DFT results

Q: What does PBEsol give for the (010) surface of La2GaSe (Cmcm)?
A: The surface energy σ is 0.6 J/m².

Q: What does r2SCAN give for the (112) surface of Fe2Co4PdPt8Al (P4/mmm)?
A: The surface energy σ is 2.0 J/m².

Task: estimate the r2SCAN result for the (221) surface of OsSeS (P213).
Answer: surface energy σ 1.6 J/m²

Q: What does r2SCAN give for the (10-11) InIrRuHf surface (No. 186)?
A: The surface energy σ is 1.7 J/m².

Q: What does r2SCAN give for the (102) Pt$_{2}$Rh$_{3}$Ni surface (No. 123)?
A: The surface energy σ is 2.2 J/m².

Q: What does r2SCAN give for the (211) Gd$_{2}$CaO$_{3}$ surface (No. 139)?
A: The surface energy σ is 1.0 J/m².

Q: What does r2SCAN give for the (0001) Zr$_{3}$Li$_{2}$N$_{4}$ surface (No. 160)?
A: The surface energy σ is 0.2 J/m².

Task: estimate the r2SCAN+rVV10 result for the (100) surface of CaGeOSe2 (P212121).
Answer: surface energy σ 0.6 J/m²

Q: What does r2SCAN give for the (11-20) surface of Cs11TlBi4O12 (R3) (remark: may be polar)?
A: The surface energy σ is 0.3 J/m².

Task: estimate the r2SCAN result for the (001) surface of Sc7GaN7 (P4/mmm).
Answer: surface energy σ 0.4 J/m²

Q: What does r2SCAN+rVV10 give for the (001) surface of BaHfSbP (P4/nmm)?
A: The surface energy σ is 0.4 J/m².

Task: estimate the r2SCAN result for the (10-10) surface of ScTi3N2 (P63/mmc).
Answer: surface energy σ 1.9 J/m²

Q: What does r2SCAN give for the (011) TiMg$_{4}$N$_{4}$ surface (No. 63)?
A: The surface energy σ is 1.6 J/m².

Q: What does r2SCAN give for the (10-10) surface of Si3TeO9 (P63/m)?
A: The surface energy σ is 1.2 J/m².

Q: What does r2SCAN+rVV10 give for the (100) Bi$_{2}$Rh$_{2}$Ba surface (No. 11)?
A: The surface energy σ is 0.9 J/m².

Task: estimate the r2SCAN result for the (010) CoZrH$_{3}$ surface (No. 63).
Answer: surface energy σ 0.9 J/m²

Q: What does r2SCAN give for the (001) SnOs$_{2}$Zr$_{3}$LaBaS surface (No. 129)?
A: The surface energy σ is 0.4 J/m².

Q: What does r2SCAN give for the (103) BeReTi$_{2}$ surface (No. 123)?
A: The surface energy σ is 2.7 J/m².

Q: What does r2SCAN+rVV10 give for the (010) Sn$_{7}$InMoMg$_{7}$Sb$_{16}$ surface (No. 1)?
A: The surface energy σ is 0.6 J/m².

Task: estimate the r2SCAN+rVV10 result for the (001) surface of Ca4(CN2)N2 (Pnma).
Answer: surface energy σ 1.0 J/m²

Q: What does r2SCAN give for the (01-13) surface of Ti2Al2N (P-3m1)?
A: The surface energy σ is 1.4 J/m².

Q: What does r2SCAN give for the (10-11) surface of TiWC2 (P63/mmc)?
A: The surface energy σ is 3.2 J/m².

Task: estimate the r2SCAN result for the (001) PdKCs surface (No. 62).
Answer: surface energy σ 0.2 J/m²

Q: What does r2SCAN+rVV10 give for the (310) surface of HfZr3O (Pm-3m)?
A: The surface energy σ is 2.2 J/m².